{"compound": "non-crystalline SiO2 with 4.1 surface OH groups per square nanometer", "system": "reaction O-H* + Mo(cht)(CO)3 → O-Mo(CO)3(cht·H)* (Mo(cht)(CO)3 = tricarbonyl(cycloheptatriene)molybdenum) at a full inhibitor layer of butylphosphonic acid (bound by BuPO3H2 + OH* → PC4H10O3* + H2O; 3.4 per nm²), 1.45 nm² supercell, gas pressure 10 Pa", "method": "transition-state theory on optB88-vdW//r²SCAN+rVV10", "remark": "not checked against measurements; an unconfirmed saddle; one patch of a glass that a learned potential made; the product can fall back, so it assumes a further step that takes 1 s; the slab has a lower form; with estimated vibrations", "log10 of the net turnover frequency in s⁻¹ at 150 °C, neglecting competing reactions": -25.4, "log10 of the net turnover frequency in s⁻¹ at 250 °C, neglecting competing reactions": -23.2, "log10 of the net turnover frequency in s⁻¹ at 350 °C, neglecting competing reactions": -21.8}